First-principles data

According to PBEsol ΔSCF on r2SCAN+rVV10 geometries, a surface Hf atom (bonded to 4 O and 2 F, and to O of the adsorbate; 1.1 Å below the adsorbate-free surface's top heavy atom) beside intact adsorbed CO2 on fluorinated monoclinic HfO2(001) with 7.6 × 10¹⁴ bridging F atoms/cm² (surface concentration Γ = 0.95 nm⁻²) (remark: its lab check passed, but had no case like this; one of several forms of this termination; the surface is metastable, as it has a lower form; less sure for a transition metal in a compound) has a core-level Hf 4f7/2 binding-energy shift (relative to the substrate's own line) of 0.24 eV.